DFT results

Compound; Case; Theory; Remark; Result
fluorine-functionalized amorphous SiO2 at a coverage of 4.1 F/nm²; reaction F* + MoCl5 → Cl* + MoFCl4, 1.45 nm² cell, gas at 10 Pa; transition-state theory on r2SCAN+rVV10; "this method missed its lab check on sticking probabilities; one patch of a glass that a learned potential made; the slab has a lower form"; "log10(r_net / s⁻¹) per site at 150 °C, competing reactions neglected -7.7; log10(r_net / s⁻¹) per site at 250 °C, competing reactions neglected -6.5; log10(r_net / s⁻¹) per site at 350 °C, competing reactions neglected -5.7; log10(r_net / s⁻¹) per site at 450 °C, competing reactions neglected -5.0"
amorphous Si3N4 with 4.3 NH2 and 4.3 NH per 100 Å² of surface; "reaction [C5H7O2]* + Mo(CO)6 → [C5H7O2]Mo(CO)5* + CO at a full inhibitor layer of acetylacetone (enol) (bound by Hacac + NH2* → C5H7O2* + NH3; 3.4 per nm²), less one molecule per cell,, 1.16 nm² cell, gas at 10 Pa"; transition-state theory on ωB97M-V//r2SCAN+rVV10; "not checked against measurements; an unconfirmed saddle; its edge-sharing tetrahedra may be unusually reactive; one patch of a glass that a learned potential made; the slab has a lower form; with estimated vibrations"; "log10(r_net / s⁻¹) per site at 150 °C, competing reactions neglected -8.4; log10(r_net / s⁻¹) per site at 250 °C, competing reactions neglected -6.8; log10(r_net / s⁻¹) per site at 350 °C, competing reactions neglected -5.7"
bare Ru(0001); "reaction TiCl4 → TiCl3* + Cl* at a full inhibitor layer of aniline (bound by aniline → C6H6N* + ½ H2; 1.9 per nm²), less one molecule per cell,, 1.57 nm² cell, gas at 10 Pa"; transition-state theory on optB88-vdW//r2SCAN+rVV10; "not checked against measurements; from a constrained structure, not a true saddle; other bonds change too; the product can fall back, so it assumes a further step that takes 1 s; with estimated vibrations"; "log10(r_net / s⁻¹) per site at 150 °C, competing reactions neglected 2.4; log10(r_net / s⁻¹) per site at 250 °C, competing reactions neglected 2.1; log10(r_net / s⁻¹) per site at 350 °C, competing reactions neglected 1.9"
amorphous Al2O3 with 7.2 OH per nm²; "reaction O-H* + Hf(NMe2)4 → O-Hf(NMe2)3* + HNMe2 (Hf(NMe2)4 = tetrakis(dimethylamido)hafnium) at a full inhibitor layer of (dimethylamino)trimethylsilane (bound by SiMe3(NMe2) + H* → SiC3H9* + C2H7N; 2.7 per nm²), 1.11 nm² cell, gas at 10 Pa"; transition-state theory on optB88-vdW//r2SCAN+rVV10; "not checked against measurements; one patch of a glass that a learned potential made; the slab has a lower form; with estimated vibrations"; "log10(r_net / s⁻¹) per site at 150 °C, competing reactions neglected -16.4; log10(r_net / s⁻¹) per site at 250 °C, competing reactions neglected -14.3; log10(r_net / s⁻¹) per site at 350 °C, competing reactions neglected -12.9"